Simulation summary

crystal & system & method & remark & mean length of the stretching bonds [Å] \\
\hline
amorphous SiO$_{2}$ surface carrying 4.1 × 10¹⁴ OH/cm² & band of the O-H stretch of weakly hydrogen-bonded OH bonded to Si (2 modes per cell) at the reacting site after the step O-H* + O-MoCl4* → (O)2MoCl3* + HCl (earlier: MoCl5 binds at O-H and loses Cl as HCl), 1.5 nm² cell & GGA-PBEsol & one small patch, and a learned potential made the glass; the product may have lower forms & 0.983 \\